Computed values

HSE06 on r2SCAN geometries run on HfO2 [P2_1/c], baddeleyite phase, a < b < c, β = 100°, equibiaxial tensile strain in the (001) plane, relaxed along the plane normal (remark: on a coarse k-mesh that may miss the band edges) finished: band-gap energy at the highest point of the r2SCAN stress–strain curve = 5.66 eV
r2SCAN+rVV10 run on BN [P6_3/mmc], (0001) cleavage, hexagonal layer structure, separated at a 3.26 Å interplanar gap, each half ending in B and N atoms (remark: on a k-mesh that may miss the band edges) finished: calculated E_g (rigid opening δ = 1.05 Å) = 4.88 eV, calculated E_g (rigid opening δ = 1.4 Å) = 4.88 eV, calculated E_g (rigid opening δ = 1.9 Å) = 4.81 eV, calculated E_g (rigid opening δ = 2.6 Å) = 4.78 eV, calculated E_g (rigid opening δ = 3.6 Å) = 4.87 eV
HSE06 hybrid DFT run on the Σ25 (430)[001] symmetric tilt grain boundary in diamond-cubic C (remark: from thin grains and few k-points, so it can be tenths of an eV off) finished: calculated band-gap energy = 4.35 eV, highest occupied level relative to the bulk valence band maximum = 0.05 eV, lowest empty level relative to the bottom of the bulk conduction band = -0.96 eV
r2SCAN meta-GGA run on MgO [Fm-3m], (211) cleavage, both surfaces Mg–O terminated, initial interplanar distance 0.86 Å at the cleavage plane (remark: on a k-mesh that may miss the band edges) finished: calculated E_g (rigid opening δ = 1.05 Å) = 2.30 eV, calculated E_g (rigid opening δ = 1.4 Å) = 1.24 eV, calculated E_g (rigid opening δ = 1.9 Å) = 0.20 eV, calculated E_g (rigid opening δ = 2.6 Å) = 0.11 eV, calculated E_g (rigid opening δ = 3.6 Å) = 0.22 eV
G0W0 from r2SCAN run on free-standing monolayer 1T-ZrS2 finished: calculated energy gap = 2.77 eV
r2SCAN meta-GGA run on AlN [P63mc], cleavage through a sheet of Ga on Al sites in the (10-10) plane, wurtzite structure, 1.62 Ga per nm² or 1 per 4 primitive cells of the plane, neutral cell, cut between atomic planes 1.79 Å apart, with Al and N outermost on both sides (remark: on a k-mesh that may miss the band edges) finished: calculated E_g (rigid opening δ = 0.25 Å) = 4.51 eV, calculated E_g (rigid opening δ = 0.45 Å) = 4.19 eV, calculated E_g (rigid opening δ = 0.65 Å) = 3.83 eV, calculated E_g (rigid opening δ = 0.9 Å) = 3.27 eV, calculated E_g (rigid opening δ = 1.4 Å) = 2.33 eV, calculated E_g (rigid opening δ = 2.2 Å) = 1.71 eV
HSE06 on r2SCAN geometries run on Ge [Fd-3m], in biaxial tension in (111), equal strains in the plane, free along its normal (remark: on a coarse k-mesh that may miss the band edges) finished: band-gap energy at the highest point of the r2SCAN stress–strain curve = 0.00 eV
r2SCAN meta-GGA run on Si3N4 [P6_3/m], β-Si3N4 structure, uniaxial compression along [2-1-10], all other stress components relaxed (remark: the structure may change to another form before the highest stress; on a k-mesh that may miss the band edges; past the peak, where the crystal may have given way) finished: calculated band-gap energy at 26% strain in compression = 2.40 eV